Q: What does r²SCAN+rVV10 give for the (11-26) surface of CdAlAsSe [R3m]?
A: The γ_surf is 0.35 J/m2.